[r²SCAN] CsFeI4 [I-4]: largest atomic magnetic moment = 3.71 μB, μ_0M = 0.00 T, energy change from FM to the most stable non-FM ordering = -16 meV per magnetic atom
[r²SCAN] FeCoGaSi [F-43m]: largest atomic magnetic moment = 1.18 μB, μ_0M = 0.00 T, absolute value of the spin polarization at E_F = 0.0 %, energy change from FM to the most stable non-FM ordering = -87 meV per magnetic atom